Computed values

BEEF-vdW predicts that RuTa2 (I4/mmm, no. 139) has a formation energy from the elements of -0.30 eV per atom.
hybrid DFT (HSE06) predicts that Mg3CdSe2Te2 (R3m) has a formation energy from the elements of -1.06 eV per atom.
DFT (LDA) gives CuPPd (F-43m, no. 216) a formation energy from the elements of -0.24 eV per atom.
DFT-PBEsol predicts that Li4IrCu (I422) has a formation energy from the elements of 0.03 eV per atom.
DFT (r2SCAN) gives MgAg2GeSSe3 (Cm) a formation energy from the elements of -0.56 eV per atom.
DFT-PBEsol gives Cd5SSe2Te2 (R3m, no. 160) a formation energy from the elements of -0.39 eV per atom.
DFT (LDA) predicts that CNTaW (Pm, no. 6) (remark: doubtful: it includes the strain energy of another functional's geometry) has a formation energy from the elements of -0.83 eV per atom.
SevenNet-0 (machine-learned potential) predicts that CuIrTa (Imm2, no. 44) has a formation energy from the elements of -0.32 eV per atom.
DFT-PBEsol gives CuIn5Zr (P4/mmm, no. 123) a formation energy from the elements of -0.11 eV per atom.
DFT (r2SCAN) gives HfOTiZr (Immm, no. 71) a formation energy from the elements of -1.52 eV per atom.
SG4 predicts that CsLi2RbSe2 (P4mm, no. 99) has a formation energy from the elements of -1.14 eV per atom.
DFT (r2SCAN) gives N2ScV2 (Immm, no. 71) a formation energy from the elements of -1.40 eV per atom.
PET-MAD-S 1.6 (machine-learned potential) gives H2Mg2Te (I4/mmm, no. 139) a formation energy from the elements of -0.35 eV per atom.
OFR2 gives H6MgSr2 (P-3m1, no. 164) a formation energy from the elements of -0.52 eV per atom.
PET-MAD-S 1.6 (machine-learned potential) predicts that Rb2ZrBr5I (I4mm) has a formation energy from the elements of -1.92 eV per atom.
r²SCAN+SOC gives Al2LaRh3 (P6/mmm, no. 191) a formation energy from the elements of -0.96 eV per atom.
BEEF-vdW predicts that Sb2Se2Sn2Te3 (Cm, no. 8) has a formation energy from the elements of -0.20 eV per atom.
PET-OMat-S (machine-learned potential) predicts that Al2CuPSe2 (I-4m2, no. 119) has a formation energy from the elements of -0.62 eV per atom.
DFT (LDA) gives BrCl5CsSiTl (Imm2, no. 44) a formation energy from the elements of -1.48 eV per atom.
r²SCAN+D3(BJ) predicts that InS6Y3 (R3, no. 146) (remark: doubtful: it includes the strain energy of another functional's geometry) has a formation energy from the elements of -2.06 eV per atom.
optPBE-vdW predicts that Cs5HBr4 (I4/m) has a formation energy from the elements of -1.71 eV per atom.
DFT (r2SCAN) predicts that chalcopyrite zinc germanium phosphide (I-42d, no. 122) has a formation energy from the elements of -0.29 eV per atom. Measurements on ZnGeP2 (I-42d) find a formation enthalpy of -96.7 kJ/mol.
hybrid DFT (HSE06) predicts that AuNi3 (Pm-3m, no. 221) has a formation energy from the elements of 0.11 eV per atom.
r²SCAN+D3(BJ) gives GaVO4 (F-43m) a formation energy from the elements of -2.25 eV per atom.